First-principles data

Task: estimate the LAK on r2SCAN geometries result for an O atom (neighbours Ga at 1.85 Å (which has 3 O), In at 2.10 Å (5 O), In at 2.22 Å (6 O); 2.73 Å from the defect) at an O vacancy holding one H (charge +1; as H on metal; the missing O was bonded to 1 In, 1 Ga and 1 Zn; nearest metals Ga at 1.7 Å, Zn at 1.9 Å, In at 2.9 Å, Zn at 3.5 Å and Ga at 3.5 Å) in non-crystalline In–Ga–Zn oxide with [In]:[Ga]:[Zn] = 1:2:1 (remark: such values missed their lab check; a learned potential made the glass; includes a lasting rearrangement of the glass).
Answer: ¹⁷O quadrupole coupling C_Q (eQV_zz/h) 3.75 MHz and ηQ 0.57

Q: What does r2SCAN meta-GGA give for an O atom (bonded to 3 In and 1 Zn; 2.90 Å from the defect) at an O vacancy (charge 0; the missing O was bonded to 2 In and 1 Ga; nearest metals In at 1.5 Å, Ga at 1.9 Å, Zn at 3.0 Å, In at 3.1 Å and Ga at 3.4 Å) in a-InGaZnO4 at a low density of 4.75 g/cm³ (remark: such values missed their lab check; a learned potential made the glass; includes a lasting rearrangement of the glass; the sign means little, as η is near 1)?
A: The ¹⁷O quadrupole coupling C_Q (eQV_zz/h) is 2.39 MHz and the ηQ is 0.92.

Task: estimate the HSE06 on r2SCAN geometries result for an O atom (bonded to 2 In and 1 Zn; 2.55 Å from the defect) at an O vacancy (charge 0; the missing O was bonded to 3 In and 1 Zn; nearest metals Zn at 1.7 Å, In at 2.1 Å, In at 2.1 Å, In at 2.6 Å and In at 3.5 Å) in non-crystalline In–Ga–Zn oxide with [In]:[Ga]:[Zn] = 2:1:1 (remark: such values missed their lab check; a learned potential made the glass).
Answer: ¹⁷O quadrupole coupling C_Q (eQV_zz/h) 5.17 MHz

Q: What does r2SCAN meta-GGA give for an O atom (bonded to 1 In, 1 Ga and 1 Zn; 3.17 Å from the defect) at an O vacancy (charge 0; the missing O was bonded to 1 In, 1 Ga and 1 Zn; nearest metals In at 1.4 Å, Zn at 1.9 Å, Zn at 2.7 Å, Ga at 3.1 Å and In at 3.4 Å) in non-crystalline In–Ga–Zn oxide with [In]:[Ga]:[Zn] = 4:2:3 (remark: such values missed their lab check; a learned potential made the glass)?
A: The ¹⁷O quadrupole coupling C_Q (eQV_zz/h) is 4.36 MHz and the ηQ is 0.52.

Task: estimate the r2SCAN meta-GGA result for an O atom (bonded to 1 Ga and 3 Zn; 3.69 Å from the defect) at an O vacancy holding one H (charge -1; as H on metal; the missing O was bonded to 2 Ga and 1 Zn; nearest metals Ga at 1.8 Å, Zn at 2.0 Å, Ga at 2.4 Å, Zn at 2.5 Å and Zn at 3.1 Å) in non-crystalline In–Ga–Zn oxide with [In]:[Ga]:[Zn] = 1:3:6 (remark: such values missed their lab check; a learned potential made the glass; it may ionize in a larger cell; metals trap two of the electrons, and in HSE06 such forms are almost never as stable as charge +1).
Answer: ¹⁷O quadrupole coupling C_Q (eQV_zz/h) 2.47 MHz and ηQ 0.60

Q: What does r2SCAN meta-GGA give for an O atom (bonded to 3 In; 3.54 Å from the defect) at an O vacancy (charge 0; the missing O was bonded to 4 In; nearest metals In at 1.6 Å, In at 1.8 Å, In at 2.2 Å, In at 2.5 Å and In at 3.6 Å) in amorphous In2O3 (remark: such values missed their lab check; a learned potential made the glass)?
A: The ¹⁷O quadrupole coupling C_Q (eQV_zz/h) is 4.41 MHz and the ηQ is 0.49.

Task: estimate the LAK on r2SCAN geometries result for an O atom (bonded to 3 Ga; 2.08 Å from the defect) at interstitial H (charge -1; as a hydroxyl; nearest metals Ga at 2.6 Å, Zn at 2.7 Å, Ga at 3.1 Å, Ga at 3.2 Å and Ga at 3.3 Å) in amorphous Ga-Zn oxide (Ga:Zn = 5:1) (remark: such values missed their lab check; a learned potential made the glass; metals trap two of the electrons, and in HSE06 such forms are almost never as stable as charge +1; includes a lasting rearrangement of the glass).
Answer: ¹⁷O quadrupole coupling C_Q (eQV_zz/h) 2.66 MHz

Q: What does r2SCAN meta-GGA give for an O atom (bonded to 4 Zn; 2.90 Å from the defect) at interstitial H (charge -1; as H on metal; nearest metals Zn at 1.7 Å, Zn at 1.7 Å, In at 2.6 Å, Zn at 2.8 Å and Zn at 3.0 Å) in amorphous In-Zn-O with In:Zn = 1:3 (remark: such values missed their lab check; a learned potential made the glass; usually not the lowest form at this charge; includes a lasting rearrangement of the glass)?
A: The ¹⁷O quadrupole coupling C_Q (eQV_zz/h) is 1.32 MHz and the ηQ is 0.38.

Task: estimate the r2SCAN meta-GGA result for an O atom (bonded to 2 In and 1 Zn at 2.01 to 2.24 Å) in amorphous In-Zn-O with In:Zn = 1:1 (defect-free, quenched sample 2) (remark: such values missed their lab check; a learned potential made the glass; the sign means little, as η is near 1).
Answer: ¹⁷O quadrupole coupling C_Q (eQV_zz/h) 3.33 MHz and ηQ 1

Q: What does r2SCAN meta-GGA give for an O atom (bonded to 4 In; 3.10 Å from the defect) at interstitial H (charge +1; as a hydroxyl; nearest metals Zn at 2.2 Å, In at 2.5 Å, In at 2.5 Å, Zn at 2.7 Å and In at 2.8 Å) in amorphous In-Zn-O with In:Zn = 5:1 (remark: such values missed their lab check; a learned potential made the glass)?
A: The ¹⁷O quadrupole coupling C_Q (eQV_zz/h) is 1.81 MHz and the ηQ is 0.43.

Task: estimate the HSE06 on r2SCAN geometries result for an O atom (of a hydroxyl; neighbours Ga at 1.92 Å (which has 5 O), In at 2.27 Å (6 O); H at 0.978 Å; 0.98 Å from the defect) at interstitial H (charge -1; as a hydroxyl; nearest metals Ga at 2.3 Å, Ga at 2.6 Å, Ga at 2.7 Å, In at 2.8 Å and Ga at 3.1 Å) in amorphous In-Ga-O with In:Ga = 1:2 (remark: such values missed their lab check; a learned potential made the glass; metals trap two of the electrons, and in HSE06 such forms are almost never as stable as charge +1; includes a lasting rearrangement of the glass).
Answer: ¹⁷O quadrupole coupling C_Q (eQV_zz/h) 6.86 MHz and ηQ 0.56

Q: What does HSE06 on r2SCAN geometries give for an O atom (bonded to 1 In and 2 Ga; 1.74 Å from the defect) at interstitial H (charge +1; as a hydroxyl; nearest metals Zn at 2.3 Å, Zn at 2.5 Å, Ga at 2.5 Å, In at 2.9 Å and Ga at 3.0 Å) in non-crystalline In–Ga–Zn oxide with [In]:[Ga]:[Zn] = 1:1:2 (remark: such values missed their lab check; a learned potential made the glass)?
A: The ¹⁷O quadrupole coupling C_Q (eQV_zz/h) is -3.97 MHz.